The reaction [S]* + Hf(NEtMe)4 → NEtMe* + [S]Hf(NEtMe)3* (Hf(NEtMe)4 = tetrakis(ethylmethylamido)hafnium) at a full inhibitor layer of butanethiol (bound by BuSH → C4H9* + S* + ½ H2; 2.7 per nm²) on bare W(110) (1.48 nm² cell) was studied in r²SCAN+rVV10 (remark: an unconfirmed saddle), where its length of the reacting Hf–S bond in the transition-state structure equals 4.23 Å, its length of the reacting Hf–N bond in the transition-state structure equals 2.19 Å and its length of the reacting N–W bond in the transition-state structure equals 2.82 Å. Within r²SCAN+rVV10, the reaction [C4H9S]* + Hf(NMe2)4 → NMe2* + [C4H9S]Hf(NMe2)3* (Hf(NMe2)4 = tetrakis(dimethylamido)hafnium) at a full inhibitor layer of diethyl sulfide (bound by Et2S → C4H9S* + ½ H2; 2.7 per nm²) on bare copper(111) (1.48 nm² supercell) is found to have a length of the reacting Hf–S bond in the transition-state structure of 2.75 Å, a length of the reacting Hf–N bond in the transition-state structure of 3.15 Å and a length of the reacting N–Cu bond in the transition-state structure of 2.05 Å. Within r²SCAN+rVV10, the reaction [C4H9S]* + HfCl4 → Cl* + [C4H9S]HfCl3* at a full inhibitor layer of butanethiol (bound by BuSH → C4H9S* + ½ H2; 5.9 per nm²), less one molecule per cell, on bare molybdenum(110) (1.54 nm² supercell) is found to have a length of the reacting Hf–S bond in the transition-state structure of 2.47 Å, a length of the reacting Hf–Cl bond in the transition-state structure of 3.46 Å and a length of the reacting Cl–Mo bond in the transition-state structure of 2.70 Å. The reaction [CH3S]* + HfCp(NMe2)3 → NMe2* + [CH3S]Hf(C5H5)(NMe2)2 (HfCp(NMe2)3 = (cyclopentadienyl)tris(dimethylamido)hafnium) at a full inhibitor layer of methanethiol (bound by MeSH → CH3S* + ½ H2; 6.3 per nm²), less one molecule per cell, on bare ruthenium(0001) (1.57 nm² supercell) was studied in r²SCAN+rVV10 (remark: an unconfirmed saddle), where its length of the reacting Hf–S bond in the transition-state structure equals 2.80 Å, its length of the reacting Hf–N bond in the transition-state structure equals 3.03 Å and its length of the reacting N–Ru bond in the transition-state structure equals 2.11 Å.